Simulation summary

## Tl₂ReBr₄Cl₂ (C2/m)
r²SCAN+rVV10 results
electron effective mass me* along the b direction: 0.93 m_0
electron effective mass in a direction tilted 7 degrees from the c axis: 1.2 m_0
effective electron mass at 7° to the a* axis: 3.7 m_0

## TiGeSe₆ (C2/m)
r²SCAN+rVV10 results
electron effective mass me* along the b direction: 0.16 m_0
electron effective mass in a direction tilted 5 degrees from the c axis: 0.17 m_0
effective electron mass at 5° to the a* axis: 1.7 m_0

## KSrAsCl6 (P312)
r²SCAN+rVV10 results
conduction-band effective mass parallel to the ab plane: 2.4 m_0
electron effective mass along c: 1.2 m_0

## Cs₃Mg₂CdF₉ (P-3m1)
r2SCAN meta-GGA results
conduction-band effective mass parallel to the ab plane: 0.66 m_0
electron effective mass along c: 0.75 m_0

## CdC12N2H10Br2 (P-1)
r²SCAN+rVV10 results
effective electron mass along a direction 5° from [010]: 2.2 m_0
electron effective mass at 28° from [101]: 35 m_0

## SrGa₂P₂ (P6₃/mmc)
r2SCAN meta-GGA results
conduction-band effective mass parallel to the ab plane: 0.25 m_0
electron effective mass along c: 1.5 m_0

## AgScSe₂ (R3m)
r2SCAN meta-GGA results
conduction-band effective mass parallel to the ab plane: 0.63 m_0
electron effective mass along c: 1.0 m_0

## C20H11Br2NO2 (P-1)
r²SCAN+rVV10 results
effective electron mass along a direction 8° from [010]: 3.0 m_0
effective electron mass at 8° to the a* axis: 9.9 m_0

## SnGeO3 (R-3)
r2SCAN meta-GGA results
conduction-band effective mass parallel to the ab plane: 0.81 m_0
electron effective mass along c: 0.48 m_0

## SmCuW₂O₈ (P-1)
r2SCAN meta-GGA results
electron effective mass at 3° from [1−10]: 2.5 m_0
electron effective mass at 7° from the normal to the ab plane: 4.7 m_0
electron effective mass at 7° from [110]: 18 m_0

## Na₂AcNpCl₈ (P2/m)
r²SCAN+rVV10 results
electron effective mass in a direction tilted 3 degrees from the c axis: 5.5 m_0
effective electron mass at 3° to the a* axis: 27 m_0

## Sr₃Th₂ZrP₆ (C2/m)
r²SCAN+rVV10 results
electron effective mass me* along the b direction: 0.24 m_0
electron effective mass at 11° from [101]: 0.25 m_0
electron effective mass at 10° from [10−1]: 0.31 m_0

## C₁₃H₇F₄N (Pc)
r²SCAN+rVV10 results
electron effective mass at 3° from the a axis: 2.7 m_0
electron effective mass at 3° from the normal to the ab plane: 10 m_0
electron effective mass me* along the b direction: 12 m_0

## CaMg₃GeN₄ (I4₁/a)
r2SCAN meta-GGA results
conduction-band effective mass parallel to the ab plane: 0.28 m_0
electron effective mass along c: 0.31 m_0

## RbH₄Cl (Pmmn)
r2SCAN meta-GGA results
electron effective mass me* along the b direction: 0.65 m_0
effective electron mass in the a direction: 0.84 m_0
electron effective mass along c: 1.2 m_0

## Al₂TeO₆ (P4₂/mnm)
r2SCAN meta-GGA results
conduction-band effective mass parallel to the ab plane: 0.48 m_0
electron effective mass along c: 0.47 m_0

## CsLiRhF₆ (P312)
r2SCAN meta-GGA results
electron effective mass along c: 27 m_0

## silver chloroplatinate (R-3)
r²SCAN+rVV10 results
conduction-band effective mass parallel to the ab plane: 2.6 m_0
electron effective mass along c: 1.5 m_0

## RbCuTe (P-6m2)
r²SCAN+rVV10 results
conduction-band effective mass parallel to the ab plane: 0.12 m_0
electron effective mass along c: 0.39 m_0

## Hg2SiF8 (C2/m)
r2SCAN meta-GGA results
electron effective mass me* along the b direction: 0.64 m_0
conduction-band effective mass normal to that direction: 0.48 m_0

## BiCr₂TaO₈ (Cmmm)
r²SCAN+U results
effective electron mass in the a direction: 0.50 m_0
electron effective mass along c: 0.60 m_0
electron effective mass me* along the b direction: 0.92 m_0

## GdBi₃O₄Cl₄ (Pmm2)
r²SCAN+rVV10 results
effective electron mass in the a direction: 0.32 m_0
electron effective mass me* along the b direction: 0.32 m_0
electron effective mass along c: 0.44 m_0

## Na₅AsS₄Cl₂ (Amm2)
r²SCAN+rVV10 results
electron effective mass me* along the b direction: 0.96 m_0
effective electron mass in the a direction: 1.2 m_0
electron effective mass along c: 4.8 m_0

## TiSnO₄ (I-4m2)
r2SCAN meta-GGA results
conduction-band effective mass parallel to the ab plane: 0.76 m_0

## CsAg2SbSe4 (I222)
r²SCAN+rVV10 results
effective electron mass in the a direction: 0.65 m_0
electron effective mass along c: 0.69 m_0
electron effective mass me* along the b direction: 0.87 m_0

## C5H10Cl4N3O2P3 (P-1)
r²SCAN+rVV10 results
electron effective mass at 15° from the normal to the ab plane: 2.7 m_0
effective electron mass in the a direction: 4.4 m_0

## Sr₄NiRe₂O₁₂ (R-3m)
r²SCAN+U results
conduction-band effective mass parallel to the ab plane: 1.9 m_0
electron effective mass along c: 4.0 m_0

## BaTi(PO4)2 (C2/m)
r2SCAN meta-GGA results
electron effective mass me* along the b direction: 1.1 m_0
electron effective mass in a direction tilted 6 degrees from the c axis: 23 m_0
effective electron mass at 6° to the a* axis: 35 m_0

## KNiPS4 (P42/mnm)
r²SCAN+rVV10 results
conduction-band effective mass parallel to the ab plane: 0.79 m_0
electron effective mass along c: 4.1 m_0

## KPbBiSe₃ (P2₁/m)
r²SCAN+rVV10 results
electron effective mass me* along the b direction: 0.15 m_0
electron effective mass at 15° from [101]: 0.20 m_0
electron effective mass at 21° from the a axis: 1.8 m_0

## Cs₄RbKAs₂ (P-6m2)
r²SCAN+rVV10 results
conduction-band effective mass parallel to the ab plane: 0.22 m_0
electron effective mass along c: 0.21 m_0

## BaCaNiF₇ (P2₁/c)
r²SCAN+U results
electron effective mass at 5° from [101]: 7.4 m_0
electron effective mass at 23° from [10−1]: 49 m_0